{"compound": "Se vacancy plus one F atom near the interface of amorphous Al2O3 on monolayer WSe2", "system": "z = 1.6 Å into the WSe2 monolayer, with z = 0 at interface 1", "method": "HSE06+D3(BJ)", "remark": "one site in one model; a metastable level; this method missed its lab check", "ε(+1/0) − E_VBM (monolayer WSe2) [eV]": 0.80}